Computed values

crystal	functional	remark	reaction energy for separately adsorbed reactants and products [eV]
the reaction Al(CH3CH(CH2)CH3)3* + RuCl4* → Al(CH3CH(CH2)CH3)3Cl* + RuCl3* on Al-terminated RuAl(100)	rev-vdW-DF2	this method puts whole depositions too far uphill; a bond is so stretched that an adsorbate may be little more than its pieces	-0.13
loss of N(CH3)2 from Ta(N(CH3)2)4(NH3)* to give Ta(N(CH3)2)3(NH3)* + N(CH3)2* on N-terminated ε-TaN(10-11)	r²SCAN+rVV10//rev-vdW-DF2	this method puts whole depositions too far uphill	-2.33
reaction NiCp(NO)* → Ni(NO)* + (Cp)* on Ni/Si-terminated NiSi(010) (axes b < a < c)	optB88-vdW//rev-vdW-DF2	this method puts whole depositions too far uphill	-0.34
bond-breaking step CH3CH* → CH3* + CH* on η2-CuAl(001) (b < c < a) terminated in Al/Cu	RPBE//rev-vdW-DF2	not checked against measurements	0.00